Calculated properties

Formula; System; Method; Remark; Lowest-formation-energy charge state at the VBM of orthorhombic Hf0.5Zr0.5O2 [e]; Lowest-formation-energy charge state at the CBM of orthorhombic Hf0.5Zr0.5O2 [e]
missing oxygen atom near the interface of o-Hf0.5Zr0.5O2(100) on a-Al2O3; layer: amorphous Al2O3, distance from interface 2: 3.9 Å, bonded atoms: 3 Al; TASK; "one site in one model; shallow levels aren't counted; a nearby site is lower; a lower state of another sort isn't counted; includes a wider rearrangement of the stack; a lower structure may be missing"; 2; 0.00